Calculated properties

r2SCAN+rVV10 predicts that monoclinic (P21/c) ZrO2 with Mg on 3.12% of the cation sites and compensating vacancies on 1.56% of the O sites (clamped to the polar phase's (001) plane at +1% biaxial strain, in its own lowest orientation, one quasi-random Zr31MgO63 cell) has a mean Born effective charge of Mg of 2.28 e, a mean Born effective charge of Zr of 5.25 e and a mean Born effective charge of O of -2.62 e.

r2SCAN+rVV10 predicts that tetragonal (P42/nmc) ZrO2 with Mg on 6.25% of the cation sites and compensating vacancies on 3.12% of the O sites (clamped to the polar phase's (001) plane at 0% biaxial strain, in its own lowest orientation, one quasi-random Zr30Mg2O62 cell) (remark: the tetragonal cell is distorted, and is tetragonal only on average) has a mean Born effective charge of Mg of 2.25 e, a mean Born effective charge of Zr of 5.33 e and a mean Born effective charge of O of -2.65 e.

r2SCAN+rVV10 gives t-phase HfO2 (P42/nmc) with 3.12% Mg (cation-site basis) and 1.56% compensating O vacancies (O-site basis) (clamped to the polar phase's (111) plane at -3% biaxial strain, in its own lowest orientation, one quasi-random Hf31MgO63 cell) (remark: the tetragonal cell is distorted, and is tetragonal only on average) a mean Born effective charge of Mg of 2.26 e, a mean Born effective charge of Hf of 5.02 e and a mean Born effective charge of O of -2.51 e.

r2SCAN+rVV10 predicts that monoclinic P21/c Hf0.5Zr0.5O2 with 3.12% cation-site Mg doping and 1.56% of O sites vacant for charge compensation (clamped to the polar phase's (001) plane at +1% biaxial strain, in its own lowest orientation, one quasi-random Zr16Hf15MgO63 cell) has a mean Born effective charge of Mg of 2.26 e, a mean Born effective charge of Hf of 5.14 e, a mean Born effective charge of Zr of 5.22 e and a mean Born effective charge of O of -2.58 e.